First-principles data

Cr1 Fe2 Si3 (#65)
functional: r²SCAN
lowest q = 0 optical phonon frequency ν_opt (minus sign if imaginary): 198.2 cm⁻¹

V4Nb4Mo (I4/mmm)
functional: PET-OMat-S (machine-learned potential)
lowest q = 0 optical phonon frequency ν_opt (minus sign if imaginary): 104.8 cm⁻¹

strontium digallide (#191), +3% uniaxial strain along [1-100]
functional: GGA-PBEsol
lowest q = 0 optical phonon frequency ν_opt (minus sign if imaginary): 72.87 cm⁻¹

Cd2 Ni3 Pt3 (#47)
functional: GGA-PBEsol
lowest q = 0 optical phonon frequency ν_opt (minus sign if imaginary): 67.06 cm⁻¹